DFT results

When In2GaPBi2 [I-4m2] is calculated with MACE-MPA-0 (machine-learned potential), the G_VRH is 14.75 GPa, the Hill Young's modulus EH is 39.81 GPa, the elastic constant C11 is 63.70 GPa, the elastic constant C12 is 28.23 GPa, the elastic constant C13 is 38.87 GPa and the elastic constant C33 is 57.71 GPa.